{"compound": "PdCuAl2", "space_group": "P4/mmm, tetragonal", "system": "Co-on-Cu substitution, 1 in 8", "method": "GGA-PBEsol", "remark": "doubtful", "substitution energy [eV]": -0.58}